Simulation summary

| compound | space group | theory | result |
|---|---|---|---|
| Np3O12Rb2Rh | #2 | r2SCAN | closest Rh–O contact distance 1.93 Å; closest Np–O contact distance 1.94 Å; closest Rb–O contact distance 3.22 Å |
| Al3Pt5 | #55 | r2SCAN | closest Pt–Al contact distance 2.53 Å |
| Au3Cd | #221 | r2SCAN | NN Au–Au separation 2.94 Å; closest Au–Cd contact distance 2.94 Å |
| C4H4CuIN2S | #2 | r2SCAN+rVV10 | closest N–H contact distance 1.02 Å; closest C–H contact distance 1.08 Å; closest C–N contact distance 1.33 Å; closest C–S contact distance 1.68 Å; closest Cu–N contact distance 2.01 Å; closest H–I contact distance 2.63 Å |
| Ba3Hf2O7 | #139 | r2SCAN | closest Hf–O contact distance 2.08 Å; closest Ba–O contact distance 2.66 Å |
| Ni3Sn | P63/mmc | r2SCAN | NN Ni–Ni separation 2.51 Å; closest Ni–Sn contact distance 2.62 Å |
| As4Pd4Ti2Zr | #6 | r2SCAN | closest Pd–As contact distance 2.43 Å; closest Ti–As contact distance 2.64 Å; closest Zr–As contact distance 2.66 Å |
| F4Hg2Pd | #71 | r2SCAN+rVV10 | closest Pd–F contact distance 1.97 Å; closest Hg–F contact distance 2.36 Å |
| AmKO6RaW | #216 | r2SCAN | closest W–O contact distance 1.93 Å; closest Am–O contact distance 2.33 Å; closest K–O contact distance 3.02 Å; closest Ra–O contact distance 3.02 Å |
| Na3CmO4 | #69 | r2SCAN | nearest-neighbour distance d(Cm–O) 2.00 Å; closest Na–O contact distance 2.35 Å |
| RhRu6Ta5 | #71 | r2SCAN | closest Ta–Ru contact distance 2.60 Å; closest Ta–Rh contact distance 2.77 Å |
| Cu2H6MgSr | #15 | r2SCAN | closest Cu–H contact distance 1.60 Å; closest Mg–H contact distance 1.92 Å; closest Sr–H contact distance 2.46 Å |
| CoZnZr2 | #38 | r2SCAN | closest Co–Zn contact distance 2.64 Å; closest Zr–Co contact distance 2.73 Å; closest Zr–Zn contact distance 2.76 Å |
| Na3RhTi2S6 | C2/m | r2SCAN | closest Rh–S contact distance 2.40 Å; closest Ti–S contact distance 2.43 Å; closest Na–S contact distance 2.76 Å |
| MnIrPt6 | C2/m | r2SCAN | closest Mn–Pt contact distance 2.75 Å; closest Ir–Pt contact distance 2.76 Å; NN Pt–Pt separation 2.76 Å |
| In3Y2Zn3 | #47 | r2SCAN | closest Zn–In contact distance 3.03 Å; NN Zn–Zn separation 3.05 Å; closest Y–Zn contact distance 3.08 Å; NN In–In separation 3.11 Å |
| BaCo2Cl6 | C2/c | r2SCAN+U+rVV10 | closest Co–Cl contact distance 2.22 Å; closest Ba–Cl contact distance 3.05 Å |
| BaHfPt | #129 | r2SCAN | closest Hf–Pt contact distance 2.68 Å; closest Ba–Pt contact distance 3.48 Å |
| CaMg3Zn4 | Pmma | r2SCAN | closest Mg–Zn contact distance 2.74 Å; NN Zn–Zn separation 2.74 Å; closest Ca–Zn contact distance 3.13 Å |
| Fe2IrSc6 | #71 | r2SCAN | NN Fe–Fe separation 2.12 Å; closest Sc–Fe contact distance 2.61 Å; closest Sc–Ir contact distance 2.66 Å |
| F19MgO5V6 | #1 | r2SCAN+U+rVV10 | closest V–O contact distance 1.57 Å; closest V–F contact distance 1.71 Å; closest Mg–F contact distance 1.91 Å |
| IrNpO6Pb | #163 | r2SCAN | closest Ir–O contact distance 2.00 Å; closest Np–O contact distance 2.09 Å; closest Pb–O contact distance 2.52 Å |
| B4TaW2 | #71 | r2SCAN | NN B–B separation 1.82 Å; closest W–B contact distance 2.31 Å; closest Ta–B contact distance 2.40 Å |
| Sr6InSi2 | Immm | r2SCAN | NN Si–Si separation 2.43 Å; closest Sr–Si contact distance 3.18 Å; closest Sr–In contact distance 3.51 Å |
| Br4Gd4Os | #15 | r2SCAN+rVV10 | closest Gd–Os contact distance 2.91 Å; closest Gd–Br contact distance 2.96 Å |
| MgPt2YZn2 | #164 | r2SCAN | closest Pt–Zn contact distance 2.52 Å; closest Mg–Zn contact distance 2.83 Å; closest Y–Pt contact distance 3.11 Å |
| H14SiC4N2F6 | #2 | r2SCAN+rVV10 | closest N–H contact distance 1.02 Å; closest H–C contact distance 1.09 Å; closest Si–F contact distance 1.68 Å |
| Mn3TaV2 | #123 | r2SCAN | closest V–Mn contact distance 2.54 Å; closest Ta–Mn contact distance 2.77 Å |
| Li6NaO6Sb | #166 | r2SCAN | closest Li–O contact distance 1.91 Å; closest Sb–O contact distance 2.01 Å; closest Na–Li contact distance 2.93 Å |
| MgOSc3 | #65 | r2SCAN | closest Sc–O contact distance 2.19 Å; NN Mg–Mg separation 3.07 Å |
| ZrMnSi2 | Immm | r2SCAN | NN Si–Si separation 2.35 Å; closest Mn–Si contact distance 2.38 Å; closest Zr–Si contact distance 2.73 Å |
| AgCa2In | #51 | r2SCAN | closest Ca–Ag contact distance 3.18 Å; closest Ca–In contact distance 3.27 Å |